{"formula": "reaction Ir(cod)(Cp)* + O* → Ir(cyclo[CH2CH2CHCHCH2CHCHCH])(Cp)* + OH* on Ir(100)", "case": "cod: 1,5-cyclooctadiene", "xc": "harmonic transition-state theory on r2SCAN+rVV10//rev-vdW-DF2", "remark": "the same calculation in rev-vdW-DF2 missed its lab check on barriers", "log10 k_fwd (s⁻¹ per site, unit coverages) at 200 °C": -3.2, "log10 k_fwd (s⁻¹ per site, unit coverages) at 300 °C": -0.4, "log10 k_fwd (s⁻¹ per site, unit coverages) at 400 °C": 1.5}
{"formula": "reaction Rh(C2H4)2(acac)* → Rh(CH3C(O)CHC(CH2)O)(C2H4)2* + H* on Rh(111) precovered with 10.2 Si per nm²", "case": "1.57 nm² cell, acac: acetylacetonate", "xc": "harmonic transition-state theory on r2SCAN+rVV10//rev-vdW-DF2", "remark": "the same calculation in rev-vdW-DF2 missed its lab check on clean surfaces' barriers; the surface itself rearranges; a bond is so stretched that an adsorbate may be little more than its pieces; an adsorbed state may be short-lived; the slab's lower magnetic state isn't used; may be too fast, as any rise to the separated fragments isn't counted", "log₁₀ of the forward rate constant kf (s⁻¹) at 200 °C": 2.6, "log₁₀ of the forward rate constant kf (s⁻¹) at 300 °C": 4.4, "log₁₀ of the forward rate constant kf (s⁻¹) at 400 °C": 5.6}
{"formula": "*N2O → *NO + *N on (CH3)3CN*-precovered Mo(110), 2.9 (CH3)3CN* nm⁻²", "case": "1.75 nm² cell", "xc": "harmonic transition-state theory on optB88-vdW//rev-vdW-DF2", "remark": "the same calculation in rev-vdW-DF2 missed its lab check on clean surfaces' barriers; an adsorbed state may be short-lived; it may split as it lands", "log₁₀ of the forward rate constant kf (s⁻¹) at 200 °C": 13.0, "log₁₀ of the forward rate constant kf (s⁻¹) at 300 °C": 13.0, "log₁₀ of the forward rate constant kf (s⁻¹) at 400 °C": 13.0}